Task: estimate the OFR2 result for Nb2W3 [R-3m].
Answer: average volume per atom 16.4 A^3/atom

Task: estimate the SevenNet-0 (machine-learned potential) result for In3GaTe4 [Cmcm].
Answer: average volume per atom 32.8 A^3/atom

Q: What does DFT-HSE06 give for Sc3Hf2AlRh6 [Immm] (-3.6% biaxial strain in the (010) plane)?
A: The average volume per atom is 16.1 A^3/atom.

Task: estimate the DFT-HSE06 result for rhombohedral ordered SnSe0.75Te0.25 [R-3m].
Answer: average volume per atom 28.4 A^3/atom

Task: estimate the PET-OMAD-S (machine-learned potential) result for monoclinic zirconium ditelluride [P21/m].
Answer: average volume per atom 27.6 A^3/atom

Task: estimate the DFT-HSE06 result for tetragonal ordered Sc0.875Ga0.125N [I4/mmm].
Answer: average volume per atom 11.1 A^3/atom

Q: What does DFT-PBEsol give for monoclinic CsSnFBr2 [P21/m] (at 1.5 GPa)?
A: The average volume per atom is 28.1 A^3/atom.

Task: estimate the SevenNet-l3i5 (machine-learned potential) result for rhombohedral Mn2BiS [R-3m].
Answer: average volume per atom 17.9 A^3/atom